Simulation summary

Compound & System & Theory & Remark & Result \\
\hline
wurtzite GaN with Sc on 41.7% of the cation sites & (0001) film at -1% biaxial strain, one quasi-random Ga28Sc20N48 cell, lowest unconstrained path found for polarization reversal in 48 formula units & r2SCAN+rVV10 & not checked against measurements & energy barrier for polarization reversal 79.6 meV per formula unit \\
wurtzite AlN with Sc on 8.33% of the cation sites & (0001) film at 0% biaxial strain, one quasi-random Al44Sc4N48 cell, lowest unconstrained path found for polarization reversal in 48 formula units & DFT-r2SCAN & not checked against measurements & energy barrier for polarization reversal 79.9 meV per formula unit \\
yttrium-doped ZrO2 in the polar Pca2_1 phase, Y on 6.25% of cation sites with compensating V_O on 1.56% of O sites & (111) film at +2% biaxial strain, one quasi-random Zr30Y2O63 cell, uniform polarization reversal with the polar and spacer layers swapping roles & r2SCAN+rVV10 & not checked against measurements & energy barrier for polarization reversal 15.9 meV per formula unit; energy of the switched state relative to the initial state, with the dopant sites unchanged 10.0 meV per formula unit; P_s along c (ΔP/2) 40.3 μC/cm2; out-of-plane P_s 22.9 μC/cm2 \\
wurtzite GaN with Y on 16.7% of the cation sites & (0001) film at 0% biaxial strain, one quasi-random Ga40Y8N48 cell, lowest unconstrained path found for polarization reversal in 48 formula units & DFT-r2SCAN & not checked against measurements & energy barrier for polarization reversal 89.6 meV per formula unit \\
manganese-doped HfO2 in the polar Pca2_1 phase, Mn on 3.12% of cation sites with compensating V_O on 1.56% of O sites & stress-free, one quasi-random Hf31MnO63 cell, uniform polarization reversal with the polar and spacer layers swapping roles & r2SCAN+rVV10 & not checked against measurements; another path to the same state is lower & energy barrier for polarization reversal 101.3 meV per formula unit \\
wurtzite Al0.75Sc0.25N with 50% Ga on the cation sublattice & stress-free, one quasi-random Ga24Sc12Al12N48 cell, lowest unconstrained path found for polarization reversal in 48 formula units & r2SCAN+rVV10 & not checked against measurements & energy barrier for polarization reversal 90.2 meV per formula unit \\
scandium-doped ZrO2 in the polar Pca2_1 phase, Sc on 6.25% of cation sites with compensating V_O on 1.56% of O sites & (001) film at -3% biaxial strain, one quasi-random Zr30Sc2O63 cell, uniform polarization reversal through the tetragonal structure & HSE06 on r2SCAN+rVV10 geometries & not checked against measurements & energy barrier for polarization reversal 29.4 meV per formula unit \\
wurtzite AlN with germanium substituted on 12.5% of cation sites and a compensating cation-vacancy concentration of 4.17% of cation sites & stress-free, one quasi-random Al40Ge6N48 cell, lowest unconstrained path found for polarization reversal in 48 formula units & DFT-r2SCAN & not checked against measurements & energy barrier for polarization reversal 80.5 meV per formula unit \\
wz-GaN:Mg,Ti with 25% Mg and 25% Ti as percentages of all cation sites & stress-free, one quasi-random Ga24Mg12Ti12N48 cell, lowest unconstrained path found for polarization reversal in 48 formula units & DFT-PBEsol & not checked against measurements & energy barrier for polarization reversal 78.0 meV per formula unit \\
wurtzite Al0.75Sc0.25N with silicon substituted on 6.25% of cation sites and a compensating cation-vacancy concentration of 2.08% of cation sites & stress-free, one quasi-random Al32Sc12Si3N48 cell, uniform polarization reversal through the layered hexagonal structure & DFT-r2SCAN & not checked against measurements & energy barrier for polarization reversal 148.1 meV per formula unit; energy of the switched state relative to the initial state, with the dopant sites unchanged -0.6 meV per formula unit; P_s along c (ΔP/2) 117.0 μC/cm2 \\
wurtzite Al0.83Sc0.17N with 4.17% In on the cation sublattice & stress-free, one quasi-random Al38Sc8In2N48 cell, lowest unconstrained path found for polarization reversal in 48 formula units & DFT (LDA) & not checked against measurements & energy barrier for polarization reversal 78.4 meV per formula unit \\
polar orthorhombic (Pca21) Hf0.5Zr0.5O2 & (001) film at -3% biaxial strain, one quasi-random Hf16Zr16O64 cell, uniform polarization reversal with oxygen crossing the cation planes, through Pbcm & DFT (LDA) & not checked against measurements & energy barrier for polarization reversal 111.2 meV per formula unit; P_s along c (ΔP/2) 66.2 μC/cm2 \\